Calculated properties

hydroxylated anatase TiO2(001), with 4.7 terminal OH per nm², P atom (bonded to 3 O and C) of intact adsorbed BuPO3H2, coverage 0.78 per nm² by HSE06 ΔSCF on r²SCAN+rVV10 geometries (remark: not checked against measurements; the real surface's full reconstruction is left out) -> core-level P 2p3/2 binding-energy shift (relative to P bonded to 3 O and C in gaseous BuPO3H2) -0.04 eV